We ran r2SCAN ΔSCF on r2SCAN+rVV10 geometries on an O atom (bonded to C, and to Cu of the surface) of intact adsorbed EtCOOH on bare (111)-oriented copper surface (adsorbed at a surface density of 1.14 × 10¹⁴ per cm²) (remark: not checked against measurements) and found that its core-level O 1s binding-energy shift (relative to O bonded to C in gaseous EtCOOH, after adding the adsorbate-free surface's work function) is -0.98 eV, its initial-state part of the O 1s shift (relative to O bonded to C in gaseous EtCOOH, after adding the adsorbate-free surface's work function) is 1.88 eV and its final-state (screening) part of the O 1s shift (relative to O bonded to C in gaseous EtCOOH, after adding the adsorbate-free surface's work function) is -2.86 eV.
When an O atom (of a hydroxyl; neighbours Ga at 1.87 Å (which has 4 O), In at 2.15 Å (4 O); H at 1.007 Å; 1.01 Å from the defect) at an O vacancy holding two H (charge +2; as one H on metal and a hydroxyl; the missing O was bonded to 1 In, 1 Ga and 2 Zn; nearest metals In at 1.8 Å, Zn at 2.0 Å, Zn at 2.2 Å, Ga at 2.4 Å and Zn at 3.6 Å) in amorphous In-Ga-Zn oxide (In:Ga:Zn = 2:1:1) is calculated with LAK ΔSCF on r2SCAN geometries (remark: a learned potential made the glass; without the cell's charged background, about 0.2 eV higher per unit of positive charge), the ΔE$_{B}$(O 1s) with respect to the pristine-film O average is 2.19 eV.
We ran r2SCAN ΔSCF on O on C's site next to interstitial H in 4H-SiC [P63mc] (4H polytype, charge +1, on the C site with 4 Si at 1.88 to 1.90 Å, atom: O with 3 Si at 1.76 to 1.97 Å, part of the defect) (remark: such values missed their lab check) and found that its O 1s BE shift referenced to the oxygen-on-carbon defect with charge +2 is -1.32 eV, its initial-state O 1s binding-energy shift with respect to the O_C defect with charge +2 is -1.86 eV and its core-hole screening contribution to the O 1s binding-energy shift with respect to substitutional O_C with charge +2 is 0.54 eV.
When a H interstitial ($\mathrm{H_{i}}$) in sapphire (aluminum oxide) (charge -1, atom: O with 4 Al at 1.84 to 2.16 Å, 3.5 Å from the defect) is calculated with r2SCAN ΔSCF (remark: such values missed their lab check), the O 1s BE shift vs. pristine crystal is -0.60 eV, the initial-state O 1s binding-energy shift with respect to the pristine crystal is -0.54 eV and the final-state term of the O 1s CLS (referenced to the defect-free bulk) is -0.06 eV.
When an O atom (bonded to 3 Al at 1.73 to 1.93 Å; 2.2 Å from the defect's centre; 2.3 Å into the amorphous Al2O3 from the interface) at an O vacancy (charge +2; 0.4 Å into the amorphous Al2O3 from the interface) in a stack of amorphous Al$_{2}$O$_{3}$/amorphous InGaZnO$_{4}$ heterostructure is calculated with PBEsol ΔSCF on HSE06 geometries (remark: atoms' shifts narrowly missed their lab check; one small model of the interface; includes a wider rearrangement of the stack; atoms move off their sites; the band offset between the layers probably has the wrong sign), the ΔBE(O 1s) vs. the interior mean of defect-free amorphous InGaZnO$_{4}$ is 1.12 eV, the O 1s ΔBE (initial-state part, ref. mean BE inside a-InGaZnO$_{4}$ without the defect) is -0.16 eV and the final-state shift ΔE$_{FS}$(O 1s) vs. the mean line inside a-InGaZnO$_{4}$ without the defect is 1.28 eV.
When N on O's site in monoclinic ZrO2 [P21/c] (charge -1, on the O site with 4 Zr at 2.15 to 2.27 Å, atom: O with 3 Zr at 2.05 to 2.14 Å, 4.3 Å from the defect) is calculated with r2SCAN ΔSCF (remark: such values missed their lab check), the oxygen 1s core-electron binding energy minus its value at the same site in the defect-free lattice is -0.33 eV, the O 1s BE shift referenced to the mean over O sites in the pristine host is -0.55 eV, the initial-state component of the oxygen 1s XPS chemical shift, referenced to the same crystallographic site in the defect-free host is -0.30 eV and the screening contribution to the O 1s binding-energy shift with respect to the corresponding site in the pristine crystal is -0.03 eV.
When an O atom (in C4H10AlO; bonded to C and Al, and to 2 Mo of the surface) of reacted AlMe2(OiPr) (split into C4H10AlO (on Mo) and CH3 (on Mo)) on bare Mo(110) (coverage 0.89 per nm²) is calculated with PBEsol ΔSCF on r2SCAN+rVV10 geometries (remark: not checked against measurements; other products may be lower), the core-level O 1s binding-energy shift (relative to O bonded to C and Al in gaseous AlMe2(OiPr), after adding the adsorbate-free surface's work function) is 0.06 eV.
We ran HSE06 ΔSCF on an O atom (bonded to 4 Hf at 2.11 to 2.24 Å; 3.3 Å into the amorphous HfO2 from the interface) in a stack of HfO$_{2}$ film on the In-terminated InAs(001) substrate (remark: atoms' shifts narrowly missed their lab check; one small model of the interface) and found that its O 1s core-electron binding energy shift (ΔCEBE), with the a-HfO$_{2}$ interior average set to zero is 0.01 eV.
We ran LAK ΔSCF on r2SCAN geometries on an O atom (neighbours Zn at 1.97 Å (which has 4 O), In at 2.13 Å (6 O), Zn at 2.13 Å (4 O), In at 2.15 Å (5 O); 2.89 Å from the defect) at an O vacancy (charge +2; the missing O was bonded to 2 Ga and 1 Zn; nearest metals Zn at 2.1 Å, Ga at 2.3 Å, Ga at 2.8 Å, Zn at 3.1 Å and In at 3.1 Å) in amorphous 2:1:2 indium-gallium-zinc oxide (remark: not checked against measurements; a learned potential made the glass; without the cell's charged background, about 0.2 eV higher per unit of positive charge) and found that its ΔE$_{B}$(O 1s) with respect to the pristine-film O average is -0.40 eV.
We ran HSE06 ΔSCF on r2SCAN geometries on an O atom (of a hydroxyl; neighbours Ga at 1.83 Å (which has 4 O), Zn at 2.00 Å (4 O); H at 1.035 Å; 1.04 Å from the defect) at interstitial H (charge +1; as a hydroxyl; nearest metals Ga at 2.3 Å, Zn at 2.3 Å, Ga at 2.4 Å, Ga at 2.6 Å and Zn at 2.8 Å) in a-GaZnO (Ga:Zn = 1:1) (remark: a learned potential made the glass; without the cell's charged background, about 0.2 eV higher per unit of positive charge) and found that its ΔE$_{B}$(O 1s) with respect to the pristine-film O average is 1.08 eV.
When an As–B defect pair ($\mathrm{As_{Si}}$–$\mathrm{B_{Si}}$) in low quartz (silicon dioxide) (charge 0, atom: O with 1 As at 1.64 Å and 1 B at 1.71 Å, 1.6 Å from the defect) is calculated with HSE06 ΔSCF on r2SCAN geometries (remark: such values missed their lab check), the O 1s BE shift vs. pristine crystal is -0.24 eV.
When an O atom (bonded to 2 Si at 1.61 to 1.67 Å with an angle of 137°; 3.3 Å from the defect's centre; 0.4 Å into the amorphous SiO2 from the interface) at a Si dangling bond (backed by three Si, a centre of the Pb family) (charge -1; 0.6 Å into the Si from the interface) in a stack of SiO$_{2}$ on (110) silicon is calculated with PBEsol ΔSCF on HSE06 geometries (remark: atoms' shifts narrowly missed their lab check; one small model of the interface), the ΔBE(O 1s) vs. the interior mean of defect-free amorphous SiO$_{2}$ is -1.49 eV, the O 1s ΔBE (initial-state part, ref. mean BE inside a-SiO$_{2}$ without the defect) is -0.45 eV and the final-state shift ΔE$_{FS}$(O 1s) vs. the mean line inside a-SiO$_{2}$ without the defect is -1.04 eV.